Compound, Symmetry, Case, Functional, Substitution energy [eV]
Ag3PSe4, Pmn21, "Ni substituting for Ag (site 2 of 2), 1 in 12", PBEsol, 0.30